crystal	system	theory	remark	log10 of net reaction events per site per second at 150 °C, disregarding competing reactions	log10 of net reaction events per site per second at 250 °C, disregarding competing reactions	log10 of net reaction events per site per second at 350 °C, disregarding competing reactions
amorphous SiO₂ surface with an OH density of 4.1 nm⁻²	reaction O-H* + Ru(tmm)(CO)3 → O-Ru(CO)3(tmm·H)* (Ru(tmm)(CO)3 = tricarbonyl(trimethylenemethane)ruthenium) at a full inhibitor layer of butyl(dimethylamino)dimethylsilane (bound by SiMe2(nBu)(NMe2) + H* → SiC6H15* + C2H7N; 2.1 per nm²), less one molecule per cell,, lateral cell area 1.45 nm², under 10 Pa of gas	transition-state theory on HSE06-D3(BJ)//r²SCAN+rVV10	not checked against measurements; from a constrained structure, not a true saddle; one patch of a glass that a learned potential made; the product can fall back, so it assumes a further step that takes 1 s; the slab has a lower form; with estimated vibrations	-9.9	-9.6	-10.4